We ran PBE+D3(BJ) on Ta$_{3}$WS$_{8}$ (tantalum tungsten sulfide) (Imm2, no. 44) and found that its mean density of states in a window of roughly ±0.4 eV centred on E$_{F}$ is 0.503 states/eV per atom.